DFT results

| crystal | symmetry | case | functional | remark | result |
|---|---|---|---|---|---|
| sinoite (Si2N2O) | - | complex of a B substitutional on Si and a H interstitial defect, charge 0, atom: B with 3 N at 1.48 to 1.49 Å, part of the defect | PBEsol ΔSCF on r2SCAN geometries | such values missed their lab check, which had only other elements | B 1s XPS chemical shift vs. B on the Si site (q = -1) 0.32 eV |
| BN | F-43m | interstitial B, charge -1, atom: B with 1 N at 1.32 Å and 2 B at 1.52 to 1.53 Å, part of the defect | HSE06 ΔSCF on r2SCAN geometries | such values missed their lab check, which had only other elements | ΔEB(B 1s) relative to the perfect crystal -5.45 eV |
| α-quartz SiO2 | - | B interstitial defect, charge +1, atom: B with 3 O at 1.31 to 1.52 Å, part of the defect | HSE06 ΔSCF on r2SCAN geometries | such values missed their lab check, which had only other elements | B 1s XPS chemical shift vs. B on the Si site (q = -1) 3.15 eV |
| Ru(0001) surface with a 1/4 ML p(2×2) oxygen adlayer in hcp hollow sites | - | B atom (bonded to 3 F, and to O of the surface) of intact adsorbed BF3, coverage 0.99 × 10¹⁴ cm⁻² | RPBE ΔSCF on r2SCAN+rVV10 geometries | not checked against measurements | B 1s CLS relative to B coordinated to 3 F in an isolated BF3 molecule, with the pre-adsorption surface work function added -4.41 eV |
| β-Si3N4 | P63/m, hexagonal | complex of a B substitutional on Si and a missing N atom, charge 0, on the N site with 3 Si at 1.73 Å, atom: B with 3 N at 1.47 to 1.50 Å, part of the defect | PBEsol ΔSCF on r2SCAN geometries | such values missed their lab check, which had only other elements | B 1s XPS chemical shift vs. B on the Si site (q = -1) 0.42 eV |
| a-Al2O3 functionalized with OH at 7.2 groups/nm² | - | B atom (in B2H6; bonded to 4 H) of reacted B2H6 (rearranged), coverage 0.90 × 10¹⁴ cm⁻² | r2SCAN ΔSCF on r2SCAN+rVV10 geometries | not checked against measurements; one small patch, and a learned potential made the glass; the surface is metastable, as it has a lower form; other products may be lower | B 1s XPS chemical shift referenced to the B atom bonded to B and 4 H in the free B2H6 molecule -3.21 eV; initial-state B 1s binding energy shift with respect to B bound to 4 H and another B in gaseous B2H6 -1.64 eV; core-hole screening contribution to the B 1s binding energy shift with respect to B bound to 4 H and another B in gaseous B2H6 -1.57 eV |
| 4H-SiC | - | complex of a B substitutional on Si and a B substitutional on Si, 4H polytype, charge 0, on the Si site with 4 C at 1.89 to 1.90 Å, atom: B with 3 C at 1.63 to 1.64 Å, part of the defect | PBEsol ΔSCF on r2SCAN geometries | such values missed their lab check, which had only other elements | B 1s XPS chemical shift vs. B on the Si site (q = -1) 0.75 eV |
| zinc blende SiGe | F-43m, cubic | B interstitial defect, an ordered alloy, charge -1, atom: B with 3 Si at 2.01 to 2.06 Å and 1 Ge at 2.06 Å, part of the defect | r2SCAN ΔSCF | such values missed their lab check, which had only other elements; one k-point can split like atoms by about 0.3 eV | B 1s XPS chemical shift vs. B on the Ge site (q = -1) -0.61 eV; initial-state contribution to the B 1s core-level shift relative to substitutional B on the Ge site in charge state -1 -0.48 eV; final-state contribution to the B 1s core-level shift relative to B on the Ge site in charge state -1 -0.13 eV |
| silicon (100) surface in the 2×1 reconstruction with one hydrogen atom bonded to each dimer atom | - | B atom (in B2H5; bonded to 3 H and B, and to Si of the surface) of the adsorbed product of the step Si-H* + B2H6 → Si-B2H5* + H2, coverage 0.85 × 10¹⁴ cm⁻² | PBEsol ΔSCF on r2SCAN+rVV10 geometries | not checked against measurements; the product may have lower forms; less sure, as electrons probably drifted into a level that the hole pulls down | B 1s XPS chemical shift referenced to the B atom bonded to B and 4 H in the free B2H6 molecule -2.26 eV |
| diamond (C) | - | complex of substitutional B and a H interstitial defect, charge 0, atom: B with 1 H at 1.19 Å and 4 C at 1.53 to 1.87 Å, part of the defect | PBEsol ΔSCF on r2SCAN geometries | such values missed their lab check, which had only other elements | B 1s XPS chemical shift vs. B on the C site (q = -1) 2.72 eV |
| bare (110)-oriented molybdenum surface | - | B atom (in B2H5; bonded to 3 H and B, and to 2 Mo of the surface) of reacted B2H6 (split into B2H5 (on Mo) and H (on Mo)), coverage 0.89 × 10¹⁴ cm⁻² | RPBE ΔSCF on r2SCAN+rVV10 geometries | not checked against measurements; other products may be lower | chemical shift of the boron 1s binding energy relative to B with 4 H and one B as neighbours in B2H6 vapour after adding the work function of the surface without adsorbate -3.64 eV |
| MgO | Fm-3m | B on Mg's site next to interstitial H, charge +2, atom: B with 3 O at 1.39 to 1.40 Å and 3 Mg at 2.39 to 2.42 Å, part of the defect | HSE06 ΔSCF on r2SCAN geometries | such values missed their lab check, which had only other elements | B 1s XPS chemical shift vs. B on the Mg site (q = +1) 0.29 eV |